Calculated properties

r2SCAN-D4//ωB97X-D3(BJ) run on gas-phase dissociation SbMe2(tBu) → SbMe(tBu) + CH3 (remark: not checked against measurements) finished: dissociation energy at 0 K = 2.30 eV
DFT (r2SCAN) run on InP, copper at the indium position, net spin 2 μB at charge 0 and 1 μB at charge -1 (remark: from an extrapolated curve; such barriers missed their lab check, and real ones can be far lower) finished: classical electron capture barrier at charge 0 from the configuration coordinate diagram = 1.71 eV, classical activation energy for hole capture at charge -1, from the CC diagram = 0.12 eV